Calculations on ScHfAl4 [F-43m] with AM05 yield an electronic density of states near the Fermi level (within about 0.2 eV) of 0.343 states/eV per atom. With DFT (r2SCAN), we obtain for TaCr4Al3 [P4/mmm] an electronic density of states near the Fermi level (within about 0.2 eV) of 0.372 states/eV per atom, an electron spin polarization in an energy window around E_F of -58.03 %, a Voigt–Reuss–Hill shear modulus of 101.1 GPa, a Hill Young's modulus E_H of 243.6 GPa, an elastic tensor component C11 of 232.3 GPa and an elastic tensor component C12 of 93.18 GPa.